Simulation summary

At the PET-OMAD-S (machine-learned potential) level, Ga2 Ge2 Sc1 Zr1 (Amm2, orthorhombic) shows a Hill shear modulus of 47.58 GPa, an isotropic Young's modulus in the Voigt–Reuss–Hill (VRH) scheme of 122.2 GPa, a Poisson's ratio (Hill) of 0.284, a longitudinal sound velocity v_l (polycrystalline) of 4.851 km s⁻¹, an aggregate shear-wave velocity V_S of 2.664 km s⁻¹ and a Debye temperature from elastic constants of 341.4 K. According to DFT (PBEsol), wurtzite cadmium sulfide(11-20) surface (P6_3mc, hexagonal) (film thickness 6.2 Å) has an E_vac − E_VBM of 6.09 eV. In the lab, CdS (P63mc) shows an ionisation energy of 7.21 eV. According to DFT (PBEsol), ordered Cd0.2Hg0.8S(11-20) surface (R3m, rhombohedral) (film thickness 8.3 Å) has an electron affinity of 4.76 eV. At the DFT-LDA level, Pb substituting for Sb (site 3 of 4) in a sheet of ordered Sn0.5Ge0.5Sb2Te4 (12.5% Pb doping) shows a thickness t measured between outermost atomic centres of 11.02 Å, a mean distance between the dopant and its 6 nearest neighbours of 3.133 Å and a relative variation of the area per atom of 0.129 %.